First-principles data

Formula & Space group & Case & Method & Result \\
\hline
Ti2SiPTe2 & P-4m2 & - & MS1 & density of states within about 0.2 eV of the Fermi energy 0.314 states/eV per atom \\
orthorhombic LaPdInGa$_2$ & #44 & under biaxial strain of +1.5% in the (100) plane & DFT (r2SCAN) & density of states within about 0.2 eV of the Fermi energy 0.463 states/eV per atom; E$_{strained}$ − E$_{unstrained}$ 4.509 meV atom⁻¹; average in-plane stress (σ$_{xx}$ + σ$_{yy}$)/2 (tensile > 0) 2.109 GPa \\
tetragonal Hf$_3$TaTi$_4$ & #123 & - & DFT (PBEsol) & density of states within about 0.2 eV of the Fermi energy 1.536 states/eV per atom \\
cubic HfGaIr$_2$ & #225 & - & AM05 & density of states within about 0.2 eV of the Fermi energy 1.010 states/eV per atom; avg. Fermi velocity v$_F$ 2.662 10⁵ m/s \\
tetragonal Fe$_6$AlSi & #123 & - & LAK & density of states within about 0.2 eV of the Fermi energy 0.386 states/eV per atom; near-E$_F$ spin polarization 5.98 %; maximum site-projected spin moment 2.723 μ_B \\
AuSi4Sb2 & C2/m & +1% biaxial strain in the (001) plane & hybrid DFT (HSE06) & density of states within about 0.2 eV of the Fermi energy 0.248 states/eV per atom; E$_{strained}$ − E$_{unstrained}$ 2.244 meV atom⁻¹; average in-plane stress (σ$_{xx}$ + σ$_{yy}$)/2 (tensile > 0) 1.615 GPa \\
orthorhombic Sc$_2$SbS & #59 & - & hybrid DFT (HSE06) & density of states within about 0.2 eV of the Fermi energy 0.388 states/eV per atom \\
trigonal In$_3$Au$_2$Co$_2$Sb$_3$ & #156 & - & SCAN & density of states within about 0.2 eV of the Fermi energy 0.538 states/eV per atom \\
rhombohedral Sc$_4$Co$_2$NiZn & #166 & +1.5% [1$\bar{1}$00] uniaxial strain & hybrid DFT (HSE06) & density of states within about 0.2 eV of the Fermi energy 0.525 states/eV per atom; E$_{strained}$ − E$_{unstrained}$ 1.599 meV atom⁻¹; uniaxial tensile stress (negative in compression) 2.127 GPa \\
rhombohedral Hf$_6$NO & #148 & P = 6 GPa & optB88-vdW & density of states within about 0.2 eV of the Fermi energy 0.519 states/eV per atom \\
AgAuZnGeTe4 & I-4 & - & BEEF-vdW & density of states within about 0.2 eV of the Fermi energy 0.141 states/eV per atom \\
Y2C electride & R-3m & +3.6% shear strain between [0001] and [11-20] & DFT (PBEsol) & density of states within about 0.2 eV of the Fermi energy 0.925 states/eV per atom; avg. Fermi velocity v$_F$ 2.305 10⁵ m/s; E$_{strained}$ − E$_{unstrained}$ 0.958 meV atom⁻¹; tangential stress 0.406 GPa \\
monoclinic LaRuPbSi & #11 & - & DFT (r2SCAN) & density of states within about 0.2 eV of the Fermi energy 0.388 states/eV per atom \\
tetragonal Hf$_2$ZrCo$_3$ & #123 & - & DFT-LDA & density of states within about 0.2 eV of the Fermi energy 1.059 states/eV per atom; maximum site-projected spin moment 0.000 μ_B \\
MoB & I41/amd & at 10 GPa & WC & density of states within about 0.2 eV of the Fermi energy 0.315 states/eV per atom \\
Pd2BiTe & P-6m2 & - & r²SCAN+SOC & density of states within about 0.2 eV of the Fermi energy 0.518 states/eV per atom; avg. Fermi velocity v$_F$ 5.468 10⁵ m/s \\